Computed values

According to HSE06 on r²SCAN+rVV10 geometries, an SnS-type monolayer of PbSnTe2 (Sn and Te above, Pb and Te below) (uniform polarization reversal at fixed lattice) (remark: not checked against measurements; not at this method's own saddle) has an E_barrier (polarization switching) of 3.65 meV per 4-atom cell.